WCo3Al2 (P4/mmm) | r²SCAN | net magnetization: 0.00 Bohr magnetons per atom
CuMnNp2O8 (Cmmm) | r²SCAN | atomic volume: 12.1 A^3/atom
Na6GaF12 (R-3) | r²SCAN shifted to the HSE06 gap | energy at which direct absorption first reaches 1 per micrometre: 3.68 eV | calculated absorption onset energy minus bandgap: 0.54 eV | energy at which direct absorption first reaches 10 per micrometre: 4.17 eV | α_dir(589 nm): 0.00 per μm | ideal PCE at 0.5 μm absorber thickness (direct transitions only): 1.0 %
CaTiSn(PO4)3 (R3c) | r²SCAN+U | atomic volume: 13.3 A^3/atom